DFT results

Compound & Symmetry & Case & Theory & Remark & Substitutional energy [eV] \\
\hline
AlGa$_{3}$N$_{2}$P$_{2}$ & #38 & Hg incorporated on the Al sublattice, 1 in 4 & r2SCAN+rVV10 & doubtful & 3.22 \\
K$_{2}$SbSe$_{4}$Y & #10 & I incorporated on the Se sublattice (next to 1 Sb and 2 Y), 1 in 16 & PBEsol & doubtful & 0.83 \\
Al$_{3}$Cu$_{3}$Ti$_{2}$ & #47 & Hg incorporated on the Al sublattice (site 2 of 3), 1 in 12 & PET-OMat-S (machine-learned potential) & - & 1.24 \\
Ag$_{4}$CdGe$_{2}$S$_{7}$ & #9 & Br incorporated on the S sublattice (site 6 of 7), 1 in 14 & PBEsol & - & 0.37 \\
wolframite InTaO4 & P2/c & Si substituting for O (next to 1 In and 2 Ta), 1 in 16 & MACE-MPA-0 (machine-learned potential) & - & 7.36 \\
Ca$_{2}$NiRh$_{3}$ & #166 & Mn incorporated on the Ni sublattice, 1 in 4 & AM05 & doubtful: it includes the strain energy of another functional's geometry & 0.29 \\
gamma-titanium aluminide & - & Pb incorporated on the Al sublattice, 1 in 16 & PBEsol & - & 0.93 \\
tetradymite-type Bi$_{2}$SeTe$_{2}$ & - & O incorporated on the Se sublattice, 1 in 7 & r2SCAN+D3(BJ) & - & -0.20 \\
As$_{4}$MgSn$_{2}$Zn & #82 & Ga incorporated on the Sn sublattice (site 1 of 2), 1 in 10 & PBEsol & - & 0.14 \\
TiCu2 & P63/mmc & Zn substituting for Cu (site 1 of 2), 1 in 24 & SevenNet-0 (machine-learned potential) & - & -0.17 \\
Cu$_{2}$Pd$_{9}$Zn & #123 & Cd incorporated on the Zn sublattice, 1 in 4 & PBEsol & - & 0.35 \\
MgPt$_{2}$W & #123 & Cd incorporated on the Mg sublattice, 1 in 8 & SevenNet-l3i5 (machine-learned potential) & - & 0.66 \\